Simulation summary

| crystal | symmetry | functional | remark | enthalpy of mixing ΔH_mix from the Cmcm end members PbTe and PbSe [meV atom⁻¹] |
|---|---|---|---|---|
| Pb4TeSe3 | C2/m | B1WC | doubtful: it includes the strain energy of another functional's geometry | 14.12 |
| ordered PbTe0.5Se0.5 | Pmma | r²SCAN | - | 33.78 |